Simulation summary

a-In–Ga–Zn–O with cation ratio In:Ga:Zn = 4:2:3, Ga atom (bonded to 4 O; 2.82 Å from the defect) at interstitial H (charge +1; as a hydroxyl; nearest metals Ga at 2.3 Å, Zn at 2.4 Å, Ga at 2.8 Å, In at 3.1 Å and Zn at 3.2 Å) by r2SCAN (remark: not checked against measurements; a learned potential made the glass; without the cell's charged background, about 0.2 eV higher per unit of positive charge; with the core hole its sign may differ) => initial-state ΔBE(Ga 1s) vs. the Ga mean in the defect-free film 0.04 eV, defect-induced initial-state shift in the Ga 1s binding energy of the same atom 0.05 eV
amorphous In-Ga-Zn oxide (In:Ga:Zn = 2:3:1), Ga atom (bonded to 4 O; 3.26 Å from the defect) at interstitial H (charge +1; as a hydroxyl; nearest metals Ga at 2.6 Å, Zn at 2.6 Å, Ga at 2.6 Å, Ga at 2.9 Å and Ga at 3.3 Å) by r2SCAN (remark: not checked against measurements; a learned potential made the glass; without the cell's charged background, about 0.2 eV higher per unit of positive charge; with the core hole its sign may differ) => initial-state ΔBE(Ga 1s) vs. the Ga mean in the defect-free film -0.34 eV, defect-induced initial-state shift in the Ga 1s binding energy of the same atom 0.21 eV
amorphous indium-gallium oxide (1:5 In:Ga), Ga atom (bonded to 4 O; 3.99 Å from the defect) at interstitial H (charge -1; as a hydroxyl; nearest metals Ga at 2.6 Å, Ga at 2.6 Å, In at 2.8 Å, Ga at 3.1 Å and Ga at 3.1 Å) by r2SCAN (remark: not checked against measurements; a learned potential made the glass; metals trap two of the electrons, and in HSE06 such forms are almost never as stable as charge +1; without the cell's charged background, about 0.2 eV higher per unit of positive charge; with the core hole its sign may differ) => initial-state ΔBE(Ga 1s) vs. the Ga mean in the defect-free film 0.00 eV, defect-induced initial-state shift in the Ga 1s binding energy of the same atom -0.12 eV
amorphous form of Ga2O3, Ga atom (bonded to 4 O; 3.73 Å from the defect) at an O vacancy (charge 0; the missing O was bonded to 3 Ga; nearest metals Ga at 1.3 Å, Ga at 1.7 Å, Ga at 3.0 Å, Ga at 3.2 Å and Ga at 3.3 Å) by r2SCAN (remark: not checked against measurements; a learned potential made the glass; includes a lasting rearrangement of the glass; with the core hole its sign may differ) => initial-state ΔBE(Ga 1s) vs. the Ga mean in the defect-free film 0.57 eV, defect-induced initial-state shift in the Ga 1s binding energy of the same atom -0.10 eV
amorphous In-Ga-Zn oxide (In:Ga:Zn = 1:4:1), Ga atom (bonded to 4 O; 3.53 Å from the defect) at an O vacancy holding two H (charge 0; as two H on metals; the missing O was bonded to 3 Ga; nearest metals Ga at 1.8 Å, Ga at 2.0 Å, Ga at 2.4 Å, Ga at 2.8 Å and Zn at 3.2 Å) by r2SCAN (remark: not checked against measurements; a learned potential made the glass; with the core hole its sign may differ) => initial-state ΔBE(Ga 1s) vs. the Ga mean in the defect-free film 0.15 eV, defect-induced initial-state shift in the Ga 1s binding energy of the same atom -0.06 eV
amorphous Ga-Zn oxide (Ga:Zn = 5:1), Ga atom (with a share of the trapped electrons; neighbours O at 1.90, 1.91 and 2.09 Å; nearest metal Ga at 2.54 Å; 1.79 Å from the defect) at an O vacancy holding one H (charge -1; as H on metal; the missing O was bonded to 2 Ga and 1 Zn; nearest metals Ga at 1.2 Å, Ga at 1.8 Å, Zn at 2.5 Å, Ga at 3.3 Å and Ga at 3.3 Å) by r2SCAN (remark: not checked against measurements; a learned potential made the glass; metals trap two of the electrons, and in HSE06 such forms are almost never as stable as charge +1; without the cell's charged background, about 0.2 eV higher per unit of positive charge; with the core hole its sign may differ) => initial-state ΔBE(Ga 1s) vs. the Ga mean in the defect-free film -0.46 eV, defect-induced initial-state shift in the Ga 1s binding energy of the same atom -0.43 eV
amorphous InGaZnO4 of low density (4.75 g/cm³), Ga atom (bonded to 4 O; 3.28 Å from the defect) at interstitial H (charge +1; as a hydroxyl; nearest metals Ga at 2.4 Å, In at 2.7 Å, Ga at 3.3 Å, Zn at 3.5 Å and Ga at 3.7 Å) by r2SCAN (remark: not checked against measurements; a learned potential made the glass; without the cell's charged background, about 0.2 eV higher per unit of positive charge; with the core hole its sign may differ) => initial-state ΔBE(Ga 1s) vs. the Ga mean in the defect-free film -0.25 eV, defect-induced initial-state shift in the Ga 1s binding energy of the same atom 0.01 eV
amorphous indium-gallium oxide (1:2 In:Ga), Ga atom (bonded to 4 O; to 5 O without the defect; 3.48 Å from the defect) at an O vacancy (charge +2; the missing O was bonded to 1 In and 2 Ga; nearest metals Ga at 1.8 Å, Ga at 2.2 Å, In at 2.7 Å, Ga at 3.5 Å and Ga at 3.5 Å) by r2SCAN (remark: not checked against measurements; a learned potential made the glass; includes a lasting rearrangement of the glass; without the cell's charged background, about 0.2 eV higher per unit of positive charge; with the core hole its sign may differ) => initial-state ΔBE(Ga 1s) vs. the Ga mean in the defect-free film 0.04 eV, defect-induced initial-state shift in the Ga 1s binding energy of the same atom 0.22 eV
amorphous Ga-Zn oxide (Ga:Zn = 1:5), Ga atom (neighbours O at 1.83, 1.83 and 1.87 Å; H at 1.61 Å; nearest metal Zn at 2.89 Å; 1.61 Å from the defect) at interstitial H (charge -1; as H on metal; nearest metals Ga at 1.6 Å, Zn at 2.0 Å, Zn at 2.8 Å, Zn at 2.9 Å and Zn at 3.1 Å) by r2SCAN (remark: not checked against measurements; a learned potential made the glass; usually not the lowest form at this charge; includes a lasting rearrangement of the glass; without the cell's charged background, about 0.2 eV higher per unit of positive charge; with the core hole its sign may differ) => initial-state ΔBE(Ga 1s) vs. the Ga mean in the defect-free film -0.12 eV, defect-induced initial-state shift in the Ga 1s binding energy of the same atom -0.25 eV
a-In–Ga–Zn–O with cation ratio In:Ga:Zn = 1:2:1, Ga atom (bonded to 5 O; 3.88 Å from the defect) at interstitial H (charge +1; as a hydroxyl; nearest metals Zn at 2.3 Å, Ga at 2.5 Å, In at 2.7 Å, Zn at 2.8 Å and Ga at 3.0 Å) by r2SCAN (remark: not checked against measurements; a learned potential made the glass; includes a lasting rearrangement of the glass; without the cell's charged background, about 0.2 eV higher per unit of positive charge; with the core hole its sign may differ) => initial-state ΔBE(Ga 1s) vs. the Ga mean in the defect-free film 0.00 eV, defect-induced initial-state shift in the Ga 1s binding energy of the same atom 0.11 eV
a-In–Ga–Zn–O with cation ratio In:Ga:Zn = 1:3:2, Ga atom (bonded to 4 O; 3.98 Å from the defect) at interstitial H (charge -1; as H on metal; nearest metals Ga at 1.5 Å, Zn at 2.5 Å, In at 2.5 Å, Ga at 3.0 Å and Zn at 3.4 Å) by r2SCAN (remark: not checked against measurements; a learned potential made the glass; usually not the lowest form at this charge; without the cell's charged background, about 0.2 eV higher per unit of positive charge; with the core hole its sign may differ) => initial-state ΔBE(Ga 1s) vs. the Ga mean in the defect-free film 0.00 eV, defect-induced initial-state shift in the Ga 1s binding energy of the same atom 0.00 eV
a-In–Ga–Zn–O with cation ratio In:Ga:Zn = 2:1:1, Ga atom (bonded to 5 O; to 4 O without the defect; 3.59 Å from the defect) at an O vacancy holding one H (charge -1; as H on metal; the missing O was bonded to 2 In and 2 Zn; nearest metals Zn at 1.5 Å, Zn at 2.1 Å, In at 2.5 Å, In at 2.5 Å and In at 2.9 Å) by r2SCAN (remark: not checked against measurements; a learned potential made the glass; it may ionize in a larger cell; metals trap two of the electrons, and in HSE06 such forms are almost never as stable as charge +1; includes a lasting rearrangement of the glass; without the cell's charged background, about 0.2 eV higher per unit of positive charge; with the core hole its sign may differ) => initial-state ΔBE(Ga 1s) vs. the Ga mean in the defect-free film 0.27 eV, defect-induced initial-state shift in the Ga 1s binding energy of the same atom 0.15 eV
amorphous In-Ga-Zn oxide (In:Ga:Zn = 2:1:2), Ga atom (bonded to 4 O; 3.68 Å from the defect) at an O vacancy (charge +2; the missing O was bonded to 3 In; nearest metals In at 2.5 Å, In at 2.5 Å, In at 2.5 Å, In at 3.3 Å and Zn at 3.4 Å) by r2SCAN (remark: not checked against measurements; a learned potential made the glass; includes a lasting rearrangement of the glass; without the cell's charged background, about 0.2 eV higher per unit of positive charge; with the core hole its sign may differ) => initial-state ΔBE(Ga 1s) vs. the Ga mean in the defect-free film 0.09 eV, defect-induced initial-state shift in the Ga 1s binding energy of the same atom -0.04 eV
a-In–Ga–Zn–O with cation ratio In:Ga:Zn = 4:1:1, Ga atom (bonded to 5 O; 3.93 Å from the defect) at interstitial H (charge -1; as a hydroxyl; nearest metals In at 2.4 Å, In at 2.5 Å, In at 2.8 Å, In at 2.9 Å and In at 2.9 Å) by r2SCAN (remark: not checked against measurements; a learned potential made the glass; it may ionize in a larger cell; metals trap two of the electrons, and in HSE06 such forms are almost never as stable as charge +1; includes a lasting rearrangement of the glass; without the cell's charged background, about 0.2 eV higher per unit of positive charge; with the core hole its sign may differ) => initial-state ΔBE(Ga 1s) vs. the Ga mean in the defect-free film 0.31 eV, defect-induced initial-state shift in the Ga 1s binding energy of the same atom 0.06 eV
amorphous Ga-Zn oxide (Ga:Zn = 1:1), Ga atom (bonded to 4 O; 3.87 Å from the defect) at an O vacancy (charge 0; the missing O was bonded to 2 Ga and 1 Zn; nearest metals Zn at 1.6 Å, Ga at 1.6 Å, Ga at 2.7 Å, Zn at 3.7 Å and Ga at 3.7 Å) by r2SCAN (remark: not checked against measurements; a learned potential made the glass; with the core hole its sign may differ) => initial-state ΔBE(Ga 1s) vs. the Ga mean in the defect-free film -0.47 eV, defect-induced initial-state shift in the Ga 1s binding energy of the same atom -0.08 eV
a-In–Ga–Zn–O with cation ratio In:Ga:Zn = 3:1:2, Ga atom (neighbours O at 1.85, 1.91, 1.96, 1.98 and 2.00 Å; nearest metal Zn at 2.95 Å; 2.64 Å from the defect) at interstitial H (charge +1; as a hydroxyl; nearest metals Zn at 2.4 Å, In at 2.5 Å, Ga at 2.6 Å, Ga at 2.9 Å and In at 2.9 Å) by r2SCAN (remark: not checked against measurements; a learned potential made the glass; includes a lasting rearrangement of the glass; without the cell's charged background, about 0.2 eV higher per unit of positive charge; with the core hole its sign may differ) => initial-state ΔBE(Ga 1s) vs. the Ga mean in the defect-free film -0.48 eV, defect-induced initial-state shift in the Ga 1s binding energy of the same atom -0.45 eV